Crystal & Space group & System & Functional & Remark & μ_Cu in the PAW sphere at defect charge state q = +2 [Bohr magnetons] & μ_Cu in the PAW sphere at defect charge state q = 0 [Bohr magnetons] & μ_Cu in the PAW sphere at defect charge state q = -1 [Bohr magnetons] & μ_Cu in the PAW sphere at defect charge state q = -2 [Bohr magnetons] \\
\hline
silicon carbodiimide nitride & Aea2, #41 & copper substitutional on silicon & r2SCAN meta-GGA & the spin is unsure & 0.39 & 0.85 & 0.80 & 0.61 \\